{"compound": "Q³ α-cristobalite SiO₂(101) surface (4.9 SiOH nm⁻²)", "system": "band of the C-H stretch of CH bonded to two O (one mode per cell) at the reacting site after the step O-Ru(C5H5)* + HCOOH → O-Ru(O2CH)* + CpH (earlier: RuCp2 binds at O-H and loses Cp as CpH), 1.6 nm² cell", "method": "rev-vdW-DF2", "remark": "not checked against measurements; the product may have lower forms", "IR band intensity per simulation cell (electric field along the surface normal) [km/mol]": 3.8}